First-principles data

C dangling bond back-bonded to three Si atoms near the interface of SiO2 on the polar faces of 4H-SiC (model 3), 0.8 Å into the 4H-SiC from interface 2, the C face, (000-1), of 4H-SiC against SiO2, total charge 0, reaction: C• + H2 → C-H + H
functional: HSE06 + transition-state theory with a kT/h prefactor
remark: one path at one site in one model; this method missed its lab check
base-10 logarithm of the reverse rate constant (s⁻¹) including zero-point energy at 125 °C: 10.5
base-10 logarithm of the reverse rate constant (s⁻¹) including zero-point energy at 400 °C: 11.7

undercoordinated Si atom with a dangling bond and bonds to one O and two Si near the dielectric-semiconductor interface in model 2 of the HfO2/SiO2/Si(001) stack, 0.5 Å into the Si from interface 1, the upper (001) face of Si against SiO2, total charge 0, reaction: Si• + NH3 → Si-NH2 + H
functional: HSE06 + transition-state theory with a kT/h prefactor
remark: one path at one site in one model; the bonds that change differ from those named; the released atom ends up bonded, not free; not checked against measurements
base-10 logarithm of the reverse rate constant (s⁻¹) including zero-point energy at 125 °C: -4.1
base-10 logarithm of the reverse rate constant (s⁻¹) including zero-point energy at 400 °C: 3.1

SiO2 on Si(001) (model 3), Si dangling bond (backed by three Si, a centre of the Pb family) near the interface, 0.9 Å into the Si from interface 1, total charge 0, reaction: Si-H + HF → Si-F + H2
functional: RPBE + transition-state theory with a kT/h prefactor
remark: one path at one site in one model; the products have a lower arrangement; not checked against measurements
base-10 logarithm of the reverse rate constant (s⁻¹) including zero-point energy at 125 °C: -9.0
base-10 logarithm of the reverse rate constant (s⁻¹) including zero-point energy at 400 °C: 0.2

As dangling bond with one As, one Ga and one In back-bond near the Al2O3/As-terminated In0.5Ga0.5As(001) interface, 1.4 Å into the In0.5Ga0.5As from interface 2, the lower As-terminated (001) face of In0.5Ga0.5As against Al2O3, total charge 0, reaction: As-H + H′2 → As-H′ + HH′
functional: r2SCAN + transition-state theory with a kT/h prefactor
remark: one path at one site in one model; an end point may not be fully relaxed; more than one step, with one saddle converged; not checked against measurements
base-10 logarithm of the reverse rate constant (s⁻¹) including zero-point energy at 125 °C: 4.2
base-10 logarithm of the reverse rate constant (s⁻¹) including zero-point energy at 400 °C: 8.0

near-interface trivalent silicon (two N back bonds, one O back bond), Si4O5N2 on Si(001), 1.9 Å into the amorphous Si4O5N2 from interface 1, total charge 0, reaction: Si-H + H2S → Si-SH + H2
functional: r2SCAN+rVV10 + transition-state theory with a kT/h prefactor
remark: one path at one site in one model; an end point may not be fully relaxed; the products have a lower arrangement; not checked against measurements
base-10 logarithm of the reverse rate constant (s⁻¹) including zero-point energy at 125 °C: -12.5
base-10 logarithm of the reverse rate constant (s⁻¹) including zero-point energy at 400 °C: -1.9

Si dangling bond back-bonded to three O atoms near the interface of SiO2 on Si0.75Ge0.25(001) strained to Si, 3.6 Å into the amorphous SiO2 from interface 2, total charge 0, reaction: Si• + H2O → Si-OH + H
functional: r2SCAN+rVV10 + transition-state theory with a kT/h prefactor
remark: one path at one site in one model; the bonds that change differ from those named; the released atom ends up bonded, not free; more than one step, with one saddle converged; not checked against measurements
base-10 logarithm of the reverse rate constant (s⁻¹) including zero-point energy at 125 °C: -8.9
base-10 logarithm of the reverse rate constant (s⁻¹) including zero-point energy at 400 °C: 0.2

Si dangling bond back-bonded to three O atoms near the interface of SiO2 on Si0.5Ge0.5(001) strained to Si, 3.6 Å into the amorphous SiO2 from interface 2, total charge 0, reaction: Si-F + H2O → Si-OH + HF
functional: RPBE + transition-state theory with a kT/h prefactor
remark: one path at one site in one model; the products have a lower arrangement; not checked against measurements
base-10 logarithm of the reverse rate constant (s⁻¹) including zero-point energy at 125 °C: 8.2
base-10 logarithm of the reverse rate constant (s⁻¹) including zero-point energy at 400 °C: 10.4

regular Si–O bond near the interface between amorphous SiO2 and amorphous Al2O3 on top of it, 0.4 Å into the amorphous Al2O3 from interface 1, total charge 0, reaction: Si-O + H2O → Si-OH + H-O
functional: HSE06 + transition-state theory with a kT/h prefactor
remark: one path at one site in one model; not checked against measurements
base-10 logarithm of the reverse rate constant (s⁻¹) including zero-point energy at 125 °C: -11.3
base-10 logarithm of the reverse rate constant (s⁻¹) including zero-point energy at 400 °C: -1.2